DFT results

According to HSE06, the (11-20) surface of SrAg2SeTe (P3m1) (6.8 Å film) has an E_vac − E_VBM of 4.8 eV.
According to HISS, the (11-20) YAgS2 surface (P3m1) (4.0-Å-thick slab) has an E_vac − E_VBM of 6.5 eV.
According to HSE06, the (100) HgTl4S2 surface (P-1) (3.9-Å-thick slab) has an E_vac − E_VBM of 4.8 eV.
According to HSE12s, the (10-10) surface of BaMnP2Se8 (P-3) (10.5 Å film) has an E_vac − E_VBM of 6.2 eV.
According to PBEsol, the (100) surface of CsSnSe3 (P-1) (17.7 Å film) has an E_vac − E_VBM of 5.2 eV.
According to HSE06, the (100) surface of Cs2PbBr4 (C2/m) (12.5 Å film) has an E_vac − E_VBM of 6.0 eV.
At the HISS level, a two-dimensional (2D) nanosheet of Ta2W2O11 (R-3m) (layer count 1) shows an E_vac − E_VBM of 10.8 eV.
At the HSE06 level, the (11-20) CdGa2HfO6 surface (P-3m1) (3.4-Å-thick slab) shows an E_vac − E_VBM of 7.6 eV.
According to HSE06, the (010) MgCd2STe2 surface (Imm2) (6.6-Å-thick slab) has an E_vac − E_VBM of 6.1 eV.
According to rVV10, a two-dimensional (2D) nanosheet of MgPbBr4 (P2/m) (2 monolayers) has an E_vac − E_VBM of 6.7 eV.
According to TASK, the (010) La2YScO6 surface (P21/c) (8.9-Å-thick slab) has an E_vac − E_VBM of 5.3 eV.
According to HSE06, the (010) CdGa4Bi4S surface (R3m) (8.9-Å-thick slab) has an E_vac − E_VBM of 4.6 eV.
According to PBEsol, the (311) α-elemental tin surface (Fd-3m) (7.9 Å slab, dangling bonds saturated with H) has an E_vac − E_VBM of 4.9 eV.
At the HSE06 level, a (10-11)-cut slab of ZrGe2O6 (~12 Å thick, indexed on the ordered crystal's axes) shows an E_vac − E_VBM of 8.3 eV.
According to SCAN+rVV10, the (100) KAuTe2 surface (P4/mbm) (16.1-Å-thick slab) has an E_vac − E_VBM of 5.3 eV.
At the PBEsol level, a (001)-cut slab of BiAlO3 (thickness: approx. 10 Å, indexing: ordered cell, substitution: Ga for outermost Bi) shows an E_vac − E_VBM of 5.3 eV.